{"compound": "alpha-quartz silicon dioxide", "system": "F-on-O substitution next to a P-on-Si substitution, charge +1, spin 1/2, about C1 symmetry, nucleus: O with 1 P at 1.54 Å and 1 Si at 1.69 Å, 1.54 Å from the atom with the most spin", "method": "HSE06 hybrid DFT", "remark": "this charge is never the stable one", "PAW-sphere p spin population of the atom [electrons]": 0.088}
{"compound": "monoclinic hafnium dioxide", "space_group": "P2_1/c", "system": "Cu-on-Hf substitution, charge -1, spin 1, about C1 symmetry, nucleus: O with 3 Hf at 2.11 to 2.21 Å and 1 Cu at 2.31 Å, 2.31 Å from the atom with the most spin", "method": "HSE06 hybrid DFT", "remark": "the ground state is unsure", "PAW-sphere p spin population of the atom [electrons]": 0.052}